{"formula": "first activated complex formed when an aqueous OH⁻ ion breaks the silicon–nitrogen bond of the SiCN model compound SiF₃-N(CH₃)₂", "case": "3 further explicit waters, etchant at 1 mol/L, associative path; at this point: Si-O forms and H transfer", "xc": "B3LYP-D4/C-PCM", "d(Si–N) for the bond to the leaving group [Å]": 1.670, "imaginary frequency (absolute value) [cm^-1]": 81, "length of the partially formed Si-O bond [Å]": 2.582, "bond angle between the attacking and departing groups [deg]": 84}
{"formula": "2H-aluminum nitride", "case": "Cl_{N} defect, N↑ − N↓ equivalent to 1 μB at q = +1 and 0 μB at q = 0, higher-lying local minimum at q = 0", "xc": "DFT-r2SCAN", "remark": "this method missed its lab check", "ε(0/+) − Ev [eV]": 4.69, "Ec − ε(0/+) [eV]": 0.21}
{"formula": "amorphous Ta₄N₅ with one added La atom", "case": "inserted into the largest voids, then relaxed, average over sites", "xc": "RPBE on r2SCAN geometries", "remark": "not checked against measurements; a learned potential made the glass; an estimate, as the glass settled further at some sites", "solution energy relative to bulk La [eV]": -0.57}
{"formula": "Re", "sg": "P63/mmc", "case": "free-standing 0.48 nm thick (10-10) film, 4 atomic layers, both faces Re-terminated and cut 0.80 Å above the next layer, 300 K, current along [0001]", "xc": "PBEsol + non-self-consistent spin-orbit coupling on rescaled r2SCAN geometries", "remark": "not checked against measurements", "Sharvin conductance per unit width [G₀/nm]": 4.98, "conductance per unit cross-section in the ballistic limit [×10¹⁵ S/m²]": 0.810, "specific ballistic conductance (G/A) divided by its bulk value": 0.814, "conductivity relative to bulk at the same constant relaxation time": 0.633}
{"formula": "clean (001)-oriented C54 TiSi₂ surface", "case": "intact adsorbed SiF2, adsorbed at an areal density of 0.64/nm²", "xc": "r2SCAN on r2SCAN+rVV10 geometries", "remark": "the thin slab distorts; the surface is metastable, as it has a lower form; a bond of the surface opens", "work function of the adsorbate-covered surface [eV]": 4.13}
{"formula": "atomic H adsorbed on Al/Ni-terminated NiAl(110) precovered with 2.4 acac per nm²", "case": "1.64 nm² cell, acac: acetylacetonate", "xc": "rev-vdW-DF2", "remark": "the layer rearranges into a lower form than its reference", "smallest bond length between H of the adsorbate and Ni of the surface [Å]": 1.70, "smallest bond length between H of the adsorbate and Al of the surface [Å]": 2.00}
{"formula": "F-43m phase of GaAs with Sn-for-As substitution at 6.25% of the As positions (doping level 1.4×10²¹ cm⁻³)", "case": "neutral dopants in a periodic supercell, undoped r2SCAN lattice parameters, without SOC", "xc": "TASK on r2SCAN geometries", "remark": "the same calculation in HSE06 missed its lab check", "ΔEBM (pristine host, rigid-band model, equal hole density) [eV]": 0.637, "rigid-band m*_opt of the dopant-free host at matched hole concentration [m₀]": 0.425, "unscreened intraband plasma energy ħω_p of the dopant-free host with the Fermi level rigidly shifted to the same hole density [eV]": 2.11}
{"formula": "germanium (Ge)", "sg": "Fd3̄m, cubic", "case": "interstitial Ni at the 30° Shockley partial, Burgers vector 1/6⟨112⟩, line along ⟨110⟩, glide plane (111), core structure: glide set, with its core atoms paired along the line, one defect per 16.1 Å of line", "xc": "DFT-r2SCAN", "shortest interatomic distance from Ni in the bulk crystal (charge state 0) [Å]": 2.40, "Lowdin charge of Ni, bulk defect in charge state 0 [e]": 0.49, "relaxation volume in the bulk, charge state 0 [Å³]": 7.5}
{"formula": "adsorbate-free Si(001)-(2x1)", "case": "gain peak (mostly the antisymmetric deformation of CH3 bonded to Ge) in the infrared difference spectrum (after less before, reacting groups only, field normal to the surface, 20 cm-1 line width) of the step GeH3CH3(g) → GeH2CH3* + H* (at the two atoms of one dimer (bare Si and bare Si)), supercell cross-section 2.4 nm²", "xc": "r2SCAN+rVV10", "remark": "the product may have lower forms", "ω_harm [cm^-1]": 1447}
{"formula": "InAlP₂", "sg": "P4̄m2, tetragonal", "case": "Zn_{In} defect", "xc": "r2SCAN with HSE06 band edges", "remark": "may be too deep; only probably shallow; this method missed its lab check", "ε(−/0) − Ev [eV]": 0.10, "Ec − ε(−/0) [eV]": 2.17}
{"formula": "β-gallium oxide", "case": "Oᵢ defect, N↑ − N↓ equivalent to 1 μB at q = -1 and 0 μB at q = -2, higher-lying local minimum at q = -2", "xc": "DFT-HSE06", "remark": "one charge is never the lowest (negative U); the host also self-traps holes; such values missed their lab check", "photoluminescence linewidth at 0 K for recombination of a valence-band hole with the defect in charge state -2 [eV]": 0.52}
{"formula": "anatase (TiO₂)_16 containing 1 substitutional C at Ti positions", "case": "stress-free, space group P1, the ideal anatase cell's axes a ≤ b, single domain at 0 K and fixed strain", "xc": "r2SCAN+rVV10 with PBEsol's Born charges and ε∞", "remark": "this method missed its lab check; the cell is polar, so this may be a frozen ferroelectric's response", "effective dielectric constant along the b axis over a ±1 MV/cm field range": 50.3, "b-axis induced polarization at E = 1 MV/cm (stiffer bias polarity) [μC/cm²]": 4.27, "energy storage density at 1 MV/cm along b, in the stiffer direction [J/cm³]": 2.11, "induced polarisation along the b axis at 1 MV/cm (softer polarity) [μC/cm²]": 4.46, "b-axis energy storage density (ESD) at 1 MV/cm in the softer sense [J/cm³]": 2.23}
{"formula": "a-In-Zn-O (cation ratio In:Zn = 2:1)", "case": "In atom (with a share of the trapped electrons; neighbours O at 2.14, 2.15, 2.18 and 2.39 Å; nearest metal In at 2.98 Å; 2.41 Å from the defect) at interstitial H (charge -1; as a hydroxyl; nearest metals In at 2.4 Å, In at 2.5 Å, Zn at 2.6 Å, In at 2.7 Å and In at 2.8 Å)", "xc": "LAK on r2SCAN geometries", "remark": "such values missed their lab check, which had only other elements; a learned potential made the glass; it may ionize in a larger cell; metals trap two of the electrons, and in HSE06 such forms are almost never as stable as charge +1; includes a lasting rearrangement of the glass; the sign means little, as η is near 1", "¹¹⁵In C_Q [MHz]": -181, "quadrupolar asymmetry parameter ηQ": 0.97}
{"formula": "monoclinic ZrO2", "sg": "P21/c", "case": "Ge on Zr's site next to Nb on Zr's site, in its lowest form at each charge", "xc": "DD-r2SCAN", "remark": "not checked against measurements", "relaxation volume for q = -1, EF at the VBM [Å³]": 6.1, "relaxation volume (charge state -1, electron reservoir at the CBM) [Å³]": 5.8, "strain derivative of the defect formation energy, dE_f/dε, for biaxial tension in the (001) plane, q = -1, EF at the VBM [meV/%]": -29, "dE_f/dε (uniaxial stress ∥ [100], tensile ε > 0, q = -1, EF = E_VBM) [meV/%]": -68}
{"formula": "hydrogen interstitial in a-In₂O₃", "case": "simulation cell of 180 atoms, sample ID 6", "xc": "DD-PBE0 + transition-state theory with r2SCAN prefactors", "remark": "a learned potential made the glass; the activation energy is too high, to judge by measurements", "common logarithm of the pre-exponential diffusion constant D₀ in cm² s⁻¹, charge state +1, 100 to 400 °C": -1.7}
{"formula": "gaseous Hg2(S2CNEt2)4", "case": "from the P21/c polymorph, 2 formula units per primitive cell", "xc": "rev-vdW-DF2", "dipole moment μ [D]": 0.00, "mean Hg–S bond distance [Å]": 2.639}